An Oᵢ center in zinc-blende boron phosphide (electrically neutral) was studied in HSE06 (remark: from a small supercell, whose images affect the defect strongly), where its 2nd shortest O-P interatomic distance around O equals 2.39 Å, its k_stretch(O–P) for the 2nd closest P atom to O equals 4.3 eV/Å², its O–P distance (3rd nearest P atom) equals 2.52 Å and its O–P bond-stretching force constant k (3rd closest P atom) equals 4.1 eV/Å².